Calculated properties

According to r2SCAN+rVV10, SnO (tin(II) oxide) (space group Cmcm) has a density ρ of 5.22 g/cm^3, a decomposition energy ΔEd (compound minus competing phases) of 109 meV atom⁻¹ and a cohesive energy (E_coh) of 4.51 eV/atom. In experiments on SnO (P4/nmm), the density is 6.5 g/cm³. In experiments on SnO (tetragonal, P4/nmm), the cohesive energy is 4.3188 eV per atom (0 K).
At the DFT (r2SCAN) level, HoPd2Ge2 (space group P4/nmm) shows a density ρ of 9.58 g/cm^3, a decomposition energy ΔEd (compound minus competing phases) of 35 meV atom⁻¹ and a DOS at the Fermi level of 0.50 per eV per atom.
According to DFT (r2SCAN), LiSbS2 (space group C2/c) has a density ρ of 3.71 g/cm^3 and a cohesive energy (E_coh) of 3.28 eV/atom.
At the optB86b-vdW level, MoSeBr (space group F-43m) shows a density ρ of 6.46 g/cm^3 and a decomposition energy ΔEd (compound minus competing phases) of 32 meV atom⁻¹.
According to r2SCAN+rVV10, BaCaGe (space group P4/nmm) has a density ρ of 4.13 g/cm^3, a decomposition energy ΔEd (compound minus competing phases) of -35 meV atom⁻¹ and a cohesive energy (E_coh) of 3.57 eV/atom.
At the DFT (PBEsol) level, MgHgIn (space group P4mm) shows a density ρ of 8.45 g/cm^3 and a DOS at the Fermi level of 0.38 per eV per atom.
At the DFT (r2SCAN) level, VMoFe (space group I4mm) shows a density ρ of 8.21 g/cm^3, a decomposition energy ΔEd (compound minus competing phases) of 196 meV atom⁻¹, a cohesive energy (E_coh) of 4.92 eV/atom and a DOS at the Fermi level of 0.65 per eV per atom.
According to r2SCAN+rVV10, K3NaS3Cl2 (space group Pmn21) has a density ρ of 2.07 g/cm^3, a decomposition energy ΔEd (compound minus competing phases) of 68 meV atom⁻¹ and a cohesive energy (E_coh) of 3.21 eV/atom.